DFT results

* SnSr2O4 in P42/ncm: r2SCAN average electron effective mass 0.41 m₀
* WHgO4 in C2/c: r2SCAN DOS effective mass m_d* of the conduction band 1.7 m₀, N_C (300 K) 5.6e+19 cm⁻³, energy separation to the next conduction band 0.10 eV, m_h 1.3 m₀, density of states effective mass of holes 2.5 m₀, N_v at room temperature 9.7e+19 cm⁻³
* SnCN2 in P63/mmc: r2SCAN mean atomic volume 16.4 A^3/atom
* Zn9Ag2Sc in R-3m: r2SCAN (remark: metallic, and in good metals electrons carry most of the heat) ratio of bulk modulus to shear modulus 2.06, longitudinal speed of sound 4.54 km/s, shear sound velocity 2.47 km/s, average elastic wave velocity v_m 2.75 km/s, Debye temp. 330 K, κ_min 0.86 W/m-K
* Nb2Ru3Ga in Cmmm: r2SCAN Nb 4d projected DOS at the Fermi level (states/eV per Nb atom) 0.83, Ru 4d projected DOS at the Fermi level (states/eV per Ru atom) 0.63, Ga 4s projected DOS at the Fermi level (states/eV per Ga atom) 0.043, Ga 4p projected DOS at the Fermi level (states/eV per Ga atom) 0.050
* Ba3SiAs4 in Pnma: r²SCAN+rVV10 E_above_hull 9 meV atom⁻¹, cohesive energy per atom 4.06 eV atom⁻¹, mass per unit volume 5.19 g/cc
* In3ZnCa2 in Pmm2: r2SCAN spectral width of the hyperbolic regime 0.41 eV, mean imaginary dielectric constant ε₂ due to interband transitions at wavelengths of 800 to 2500 nm 14
* tetragonal ThAs2: r2SCAN Th 6d projected DOS at the Fermi level (states/eV per Th atom) 0.077, Th 5f projected DOS at the Fermi level (states/eV per Th atom) 0.14, As 4s projected DOS at the Fermi level (states/eV per As atom) 0.016, As 4p projected DOS at the Fermi level (states/eV per As atom) 0.31
* RhZnTlF6 in Imma: r²SCAN shifted to the HSE06 gap refractive index along the a axis at 589 nm 1.71, real part of the refractive index for E ∥ b at 589 nm 1.77, RI at 589 nm (along c) 1.69
* OsTc4Ta5 in P4/mmm: r2SCAN imaginary part of the dielectric constant due to interband transitions at 3 eV 28, imaginary part of the dielectric constant due to interband transitions at 5 eV 19
* NaLaTe2O8 in I-4: r2SCAN DOS effective mass m_d* of the conduction band 0.53 m₀, N_C (300 K) 9.6e+18 cm⁻³, energy separation to the next conduction band 1.59 eV, m_h 13 m₀, density of states effective mass of holes 26 m₀, N_v at room temperature 3.4e+21 cm⁻³
* Sr3CoN3 in P63/m: r2SCAN ∂E_g/∂p -2.0 meV/GPa, computed band gap volume deformation potential 0.12 eV, computed rate of change of the minimum vertical gap with the natural logarithm of volume 0.12 eV, slope of ln(magnetic moment) vs. ln(volume) 0.15, incompressibility K 60.3 GPa